First-principles data

[La(C2O4)(OH)(H2O)5]⁰(aq), dodecahedral, singlet, ligand bound by 2 carboxyl O; ligand, in any protonation state: oxalate / B3LYP-D4/C-PCM with 12 explicit outer waters / average La–O(carboxyl) bond length 2.595 angstrom / La–O(H) bond length (avg.) 2.488 angstrom / mean bond length ⟨La–Ow⟩ 2.652 angstrom / number of solute–H···OH₂ hydrogen bonds to the outer waters 9 / count of accepted hydrogen bonds from outer-sphere water 8